First-principles data

We ran HSE06 on monoclinic InAlGa2As2Sb2 (space group Cm) and found that its mixing enthalpy with respect to Cm InAl3As2Sb2 and Cm InGa3As2Sb2 is -7.146 meV atom⁻¹.